First-principles data

compound, space group, functional, remark, incompressibility [GPa]
VZr₂TiN₄, No. 99, MACE-MPA-0 (machine-learned potential), -, 230
Ni2AgSn2, P3m1, SevenNet-l3i5 (machine-learned potential), -, 99
NbTaS₅, No. 31, MACE-MPA-0+D3(BJ) (machine-learned potential), doubtful: it relaxed to a cell whose proportions differ from the given one's by over 8%, 24
CdAg₅Ge₂, No. 25, PET-OMAD-S (machine-learned potential), -, 96